Simulation summary

* strontium titanium oxide Sr₂TiO₄ in No. 123: r2SCAN, of the electrons alone, at long wavelengths index of refraction (n) 2.150, double refraction 0.058
* Zn₂SiO₄-II: r2SCAN, of the electrons alone, at long wavelengths index of refraction (n) 1.794, double refraction 0.020 [experiment: Zn2SiO4 (rhombohedral, R-3): size of the birefringence = 0.02; Zn2SiO4 (willemite): refractive index = 1.691 (natural mineral)]
* indium titanium tantalum oxide InTiTaO₆ in No. 77: r2SCAN, of the electrons alone, at long wavelengths index of refraction (n) 2.322, double refraction 0.090
* gallium telluride Ga₂Te₃ in No. 9: r2SCAN, of the electrons alone, at long wavelengths index of refraction (n) 3.104, double refraction 0.156